Simulation summary

TlAcBi<sub>2</sub>O<sub>6</sub> in R3
functional: r2SCAN shifted to the HSE06 gap
n(0): 2.32
high-frequency dielectric constant: 5.40
real part of the complex refractive index at 589 nm: 2.45
long-wavelength refractive-index anisotropy: 0.089
birefringence at 589 nm: 0.123
V<sub>d</sub>: 13

C<sub>14</sub>H<sub>8</sub>CuN<sub>8</sub> in Cc
functional: r2SCAN+rVV10 shifted to the HSE06 gap
n(0): 1.79
high-frequency dielectric constant: 3.20
real part of the complex refractive index at 589 nm: 1.83
long-wavelength refractive-index anisotropy: 0.403
birefringence at 589 nm: 0.436
V<sub>d</sub>: 29

RbMoH<sub>2</sub>Cl<sub>8</sub> in P-1
functional: r2SCAN+U+rVV10 shifted to the HSE06 gap
n(0): 2.01
high-frequency dielectric constant: 4.03
real part of the complex refractive index at 589 nm: 2.31
long-wavelength refractive-index anisotropy: 0.076
birefringence at 589 nm: 0.291
E<sub>onset</sub> (direct absorption, α = 1/μm): 1.47 eV

Ca<sub>2</sub>MgSb<sub>2</sub> in Cmc2<sub>1</sub>
functional: r2SCAN+rVV10 shifted to the HSE06 gap
n(0): 3.05
high-frequency dielectric constant: 9.28
real part of the complex refractive index at 589 nm: 3.72
long-wavelength refractive-index anisotropy: 0.083
birefringence at 589 nm: 0.218
E<sub>onset</sub> (direct absorption, α = 1/μm): 1.75 eV

Bi<sub>7</sub>Fe<sub>3</sub>Ti<sub>3</sub>O<sub>21</sub> in Cm
functional: r2SCAN+U shifted to the HSE06 gap
n(0): 2.35
high-frequency dielectric constant: 5.51
real part of the complex refractive index at 589 nm: 2.44
long-wavelength refractive-index anisotropy: 0.060
birefringence at 589 nm: 0.077
V<sub>d</sub>: 20

K<sub>2</sub>HgZn<sub>2</sub>Se<sub>4</sub> in C2/m
functional: r2SCAN+rVV10 shifted to the HSE06 gap
n(0): 2.42
high-frequency dielectric constant: 5.86
real part of the complex refractive index at 589 nm: 2.64
long-wavelength refractive-index anisotropy: 0.183
birefringence at 589 nm: 0.248
E<sub>onset</sub> (direct absorption, α = 1/μm): 2.41 eV

LiUI4Cl2 in C2
functional: r2SCAN+rVV10 shifted to the HSE06 gap
n(0): 2.21
high-frequency dielectric constant: 4.87
real part of the complex refractive index at 589 nm: 2.63
long-wavelength refractive-index anisotropy: 0.312
birefringence at 589 nm: 0.760
E<sub>onset</sub> (direct absorption, α = 1/μm): 1.75 eV

C<sub>10</sub>H<sub>12</sub>MnN<sub>2</sub>O<sub>8</sub>S<sub>2</sub> in P2<sub>1</sub>/c
functional: r2SCAN+rVV10 shifted to the HSE06 gap
n(0): 1.69
high-frequency dielectric constant: 2.87
real part of the complex refractive index at 589 nm: 1.72
long-wavelength refractive-index anisotropy: 0.235
birefringence at 589 nm: 0.257
V<sub>d</sub>: 36